compound; system; method; remark; smallest of the three pseudocubic lattice parameters [Å]; pseudocubic lattice parameter b_pc, with a_pc ≤ b_pc ≤ c_pc [Å]; pseudocubic long-axis length [Å]
Sn-substituted Pbca HfO2 (antipolar orthorhombic), Sn/(all cations) = 25%; σ = 0, single SQS configuration, Hf24Sn8O64; PBEsol; not checked against measurements; 4.997; 5.054; 5.214